Computed values

* aqueous [AlF5(H2O)]²⁻, octahedral, singlet: B3LYP-D4/C-PCM with no outer waters length of the shortest Al–F bond 1.794 angstrom, maximum bond length r_max(Al–F) 1.819 angstrom, aluminum–water bond length 2.186 angstrom